Crystal, Case, Theory, Remark, "Average over 24 defect sites of the mean initial-state O 1s core-level binding-energy shift of O atoms within 4 Å of the defect, relative to the same atoms without the defect [eV]", "Initial-state O 1s binding energy shift (averaged over O atoms within 4 Å of the defect, relative to the same atoms in the defect-free structure, minimum of 24 sites) [eV]", Defect-induced change in the average initial-state 1s binding energy of the same oxygen atoms within 4 Å of the defect (maximum across 24 sites) [eV]
amorphous InGaZnO4 of low density (5.53 g/cm³), O vacancy holding one H (charge -1; with two electrons trapped on metals), r2SCAN meta-GGA, "not checked against measurements; a learned potential made the glass; without the cell's charged background, about 0.2 eV higher per unit of positive charge; with the core hole its sign may differ; some sites may ionize in a larger cell; some sites aren't minima in HSE06; some sites include a lasting rearrangement of the glass; most sites are probably less stable than at charge +1", -0.06, -0.29, 0.20